Calculated properties

Q: What does vdW-DF-C09 give for Sc3In2N5 in R-3m, rhombohedral (under uniaxial strain of -2% in the [0001] direction)?
A: The theoretical band gap is 0.73 eV.

Q: What does LDA give for Cd3TeS2 in Cmc21 (+2.4% uniaxial strain along [100])?
A: The theoretical band gap is 0.76 eV.

Q: What does HSE06@PBE give for AsGa4AlN6 in P3m1?
A: The theoretical band gap is 0.75 eV.

Q: What does HSE06 give for titanium nitride bromide (TiNBr) in Cmmm, orthorhombic (external pressure of 6 GPa)?
A: The theoretical band gap is 0.00 eV.